r2SCAN+rVV10 predicts that the (101̄7) surface of Y₂N (space group R3̄m) has an electron work function of 2.95 eV.